With GGA-PBEsol, we obtain for the (10-10) Y3RhIn2Al3 surface (space group P-62m) (18.5 Å thick layer) (remark: doubtful) a density of states within about 0.2 eV of the Fermi energy of 0.658 states/eV per atom.

Calculations on the (11-20) surface of SrYPt2P2 (space group P-3m1) (4.1 Å film) with HISS yield a density of states within about 0.2 eV of the Fermi energy of 0.241 states/eV per atom.

With DFT-LDA, we obtain for the (10-11) surface of Ca4Ga2Al (space group R-3m) (13.1 Å film) a density of states within about 0.2 eV of the Fermi energy of 0.950 states/eV per atom.

Calculations on the (010) surface of InSn5 (space group Cmmm) (14.4 Å film) with BEEF-vdW (remark: doubtful) yield a density of states within about 0.2 eV of the Fermi energy of 0.504 states/eV per atom.

With r²SCAN, we obtain for HfTi2Ga2 (space group P4/mbm) a density of states within about 0.2 eV of the Fermi energy of 0.936 states/eV per atom.

Calculations on CaScSb (space group I4/mmm) with GGA-PBEsol yield a density of states within about 0.2 eV of the Fermi energy of 1.193 states/eV per atom, a Voigt–Reuss–Hill shear modulus of 30.23 GPa, a polycrystalline Young's modulus (Hill) of 76.09 GPa, an elastic tensor component C11 of 87.24 GPa, an elastic tensor component C12 of 31.47 GPa and an elastic tensor component C13 of 33.39 GPa.

With HSEsol, we obtain for the (100) surface of Pd2Ni (space group I4/mmm) (5.4 Å film) a density of states within about 0.2 eV of the Fermi energy of 0.336 states/eV per atom, a spin polarisation near the Fermi level of -37.33 % and a largest local spin magnetic moment μ_spin of 1.340 Bohr magnetons.

Calculations on the (110) Nb5Mo surface (space group P4/mmm) (4.6 Å thick layer) with r2SCAN+SOC (remark: doubtful) yield a density of states within about 0.2 eV of the Fermi energy of 1.144 states/eV per atom.

Calculations on the (110) surface of Fe3Pt2Ni5 (space group P4/mmm) (5.5 Å film) with GGA-PBEsol yield a density of states within about 0.2 eV of the Fermi energy of 1.260 states/eV per atom, a spin polarisation near the Fermi level of -51.60 % and a largest local spin magnetic moment μ_spin of 3.028 Bohr magnetons.

Calculations on the (100) BaInGa2Ge surface (space group C2) (7.2 Å thick layer) with mBEEF (remark: doubtful) yield a density of states within about 0.2 eV of the Fermi energy of 0.329 states/eV per atom.

With GGA-PBEsol, we obtain for a (10-10)-oriented film of Sr6RhSb2 (approximately 8 Å thick, indexed in the ordered unit cell, with Na on the outermost Sr sites) a density of states within about 0.2 eV of the Fermi energy of 0.454 states/eV per atom.

Calculations on Mn (space group R-3m) with optPBE-vdW yield a density of states within about 0.2 eV of the Fermi energy of 1.408 states/eV per atom and an average electron speed at the Fermi level of 2.970 10⁵ m/s.

Calculations on the (11-20) La4InGa3 surface (space group R-3m) (10.6 Å thick layer) with HSE (remark: doubtful: the cells may differ in a second way, such as a distortion that only some of them made, so their differences needn't come from the stated change) yield a density of states within about 0.2 eV of the Fermi energy of 0.524 states/eV per atom.

Calculations on Rh4PtAl5 (space group P4/mmm) with HISS yield a density of states within about 0.2 eV of the Fermi energy of 0.192 states/eV per atom.

Calculations on the (010) SrPtCuAl5 surface (space group Imm2) (7.3 Å thick layer) with r²SCAN (remark: doubtful) yield a density of states within about 0.2 eV of the Fermi energy of 0.566 states/eV per atom.

Calculations on the (100) Y2Sc2Ge2N surface (space group I4/mmm) (8.5 Å thick layer) with GGA-PBEsol yield a density of states within about 0.2 eV of the Fermi energy of 0.663 states/eV per atom.